Calculated properties

Formula	Case	Theory	Remark	O 1s XPS binding energy shift vs. the mean over O atoms in the defect-free film [eV]
InGaZnO4 quenched into the amorphous state at 270 K ps⁻¹	O atom (neighbours Ga at 1.89 Å (which has 4 O), Zn at 2.00 Å (3 O), In at 2.10 Å (6 O); 3.55 Å from the defect) at an O vacancy holding one H (charge -1; as H on metal; the missing O was bonded to 2 In and 2 Zn; nearest metals Zn at 1.8 Å, In at 2.1 Å, Zn at 2.1 Å, In at 2.4 Å and Ga at 3.3 Å)	r2SCAN ΔSCF	not checked against measurements; a learned potential made the glass; it may ionize in a larger cell; metals trap two of the electrons, and in HSE06 such forms are almost never as stable as charge +1; without the cell's charged background, about 0.2 eV higher per unit of positive charge	-1.08